Within r2SCAN, Cu2PuO2(PO4)2 in C2/m, #12 is found to have a sizes of spin moments (with spin-orbit coupling, Cu) of 0.70 μB and a sizes of spin moments (with spin-orbit coupling, Pu) of 1.54 μB. Within r2SCAN, Ti2Bi in I4/mmm, #139 is found to have a sizes of spin moments (with spin-orbit coupling, Ti) of 0.42 μB and a net spin moment (with spin-orbit coupling) of 0.94 μB per formula unit. Within r²SCAN+U, FrCrF4 in P-62m, #189 is found to have a sizes of spin moments (with spin-orbit coupling, Cr) of 2.35 μB. MgVPt2 in P4/mmm, #123 was studied in r2SCAN, where its sizes of spin moments (with spin-orbit coupling, V) equals 1.55 μB. KAmO4 in C2/c, #15 was studied in r2SCAN, where its sizes of spin moments (with spin-orbit coupling, Am) equals 1.97 μB and its sizes of spin moments (with spin-orbit coupling, O) equals 0.15 μB. CoPdPt3 in C2/m, #12 was studied in r2SCAN, where its sizes of spin moments (with spin-orbit coupling, Co) equals 2.27 μB. PbNbF6 in C2/m, #12 was studied in r2SCAN, where its sizes of spin moments (with spin-orbit coupling, Nb) equals 0.48 μB and its net spin moment (with spin-orbit coupling) equals 0.99 μB per formula unit. Within r2SCAN, CuCrHfS4 in P2 is found to have a sizes of spin moments (with spin-orbit coupling, Cr) of 2.75 μB. Within r²SCAN+rVV10, PaHCl2 in P63/mmc is found to have a sizes of spin moments (with spin-orbit coupling, Pa) of 1.08 μB and a net spin moment (with spin-orbit coupling) of 1.94 μB per formula unit. CoNiRhIr in R3m, #160 was studied in r2SCAN, where its sizes of spin moments (with spin-orbit coupling, Co) equals 2.10 μB, its sizes of spin moments (with spin-orbit coupling, Ni) equals 0.96 μB, its sizes of spin moments (with spin-orbit coupling, Rh) equals 0.39 μB and its sizes of spin moments (with spin-orbit coupling, Ir) equals 0.24 μB. Within r²SCAN+U, Sr2HfMoO6 in P21/c, #14 is found to have a sizes of spin moments (with spin-orbit coupling, Mo) of 1.08 μB. Li2Mn3SbO8 in P-1 was studied in r²SCAN+U, where its sizes of spin moments (with spin-orbit coupling, Mn) equals 3.36 μB and its net spin moment (with spin-orbit coupling) equals 4.00 μB per formula unit.